{"formula": "(110)-oriented tetragonal Fe2CoNi surface", "sg": "P4/mmm, #123", "case": "3.6 Å thick", "xc": "PBE", "calculated VBM–CBM gap [eV]": 0.00}
{"formula": "monoclinic MgZnO2", "sg": "Pm, #6", "observed": "Mg0.5Zn0.5O (alloy): band gap = 4.5 eV (film, metastable solid solution)", "xc": "PBEsol+D3(BJ)", "calculated maximum gap around the Fermi energy [eV]": 2.106, "calculated energy gap between occupied and unoccupied states [eV]": 2.106}
{"formula": "rhombohedral MgIn2Se4", "sg": "R-3m, #166", "case": "sheet, 2-layer", "xc": "r2SCAN+D4", "ionization potential [eV]": 5.61}
{"formula": "In4TeSeS2", "sg": "Cm", "case": "sheet, 1 layer", "xc": "r2SCAN+D3(BJ)", "formation energy [eV atom⁻¹]": -0.59}
{"formula": "monoclinic Cd2MgZnS3Te", "sg": "Pm, #6", "case": "substitutional Tl on the Cd site (next to 3 S and 1 Te), 1 of 8 replaced", "xc": "LDA", "remark": "doubtful: it includes the strain energy of another functional's geometry", "substitution energy E_sub [eV]": 1.40}
{"formula": "monoclinic Ta4NbC5", "sg": "C2/m, #12", "case": "substitutional Ti on the Ta site (site 2 of 2), 1 of 12 replaced", "xc": "PBEsol", "D(E) averaged from about 0.4 eV below to about 0.4 eV above E_F [states/eV per atom]": 0.320}
{"formula": "monoclinic SnGeSb2Te2Se3", "sg": "Cm, #8", "xc": "MACE-MPA-0 (machine-learned potential)", "formation energy [eV atom⁻¹]": -0.20}
{"formula": "rhombohedral Al2TeSe", "sg": "R3m, #160", "case": "sheet, 2-layer", "xc": "HSE06@PBE", "calculated VBM–CBM gap [eV]": 1.98}
{"formula": "KHS", "sg": "P21/m", "xc": "MACE-MPA-0 (machine-learned potential)", "cell volume per atom [Å³ per atom]": 24.2}
{"formula": "trigonal Al2AsP", "sg": "P3m1, #156", "case": "neutral Al vacancy (next to 3 As and 1 P), 36-atom host supercell, chemical potentials taken from the elemental phases", "xc": "PBE", "formation energy E_f [eV]": 3.94}
{"formula": "(001)-oriented Ruddlesden-Popper Ba2PbO4 surface", "sg": "I4/mmm, #139", "case": "13.4 Å thick", "xc": "SevenNet-l3i5+D3(BJ) (machine-learned potential)", "surface energy [J m-2]": 0.71}
{"formula": "Sb4Se3Te3", "sg": "Pm", "xc": "PBE+D3(BJ)", "average spacing between neighboring layers [Å]": 12.30}
{"formula": "AgCuAl", "sg": "Imm2", "case": "(100) surface, 7.6 Å film", "xc": "LDA", "D(E) averaged from about 0.2 eV below to about 0.2 eV above E_F [states/eV per atom]": 0.251}
{"formula": "(100)-oriented tetragonal NiFe surface", "sg": "P4/nmm, #129", "case": "6.2 Å thick", "xc": "PBE", "magnetic moment per atom [Bohr magnetons per atom]": 1.72}
{"formula": "trigonal Pd6Ge2Si", "sg": "P3, #143", "case": "substitutional As on the Ge site (9-fold site), 1 of 6 replaced", "xc": "PET-MAD-S 1.6 (machine-learned potential)", "substitution energy E_sub [eV]": 0.33}
{"formula": "trigonal TaWN2", "sg": "P3m1, #156", "case": "neutral N vacancy (next to 4 W), 32-atom supercell at +0.8% (0001) epitaxial strain", "xc": "PBE", "average displacement of first-nearest-neighbor atoms away from the defect site [Å]": -0.092, "maximum change in position of a host atom [Å]": 0.185}